Task: estimate the MACE-MPA-0 (machine-learned potential) result for cadmium tin oxide (CdSnO₃) (R32).
Answer: G_Hill 47.27 GPa, aggregate Young's modulus Y (VRH) 127.3 GPa, elastic stiffness coefficient c11 225.1 GPa, elastic stiffness coefficient c12 132.7 GPa, elastic stiffness coefficient c13 90.09 GPa and elastic stiffness coefficient c33 186.3 GPa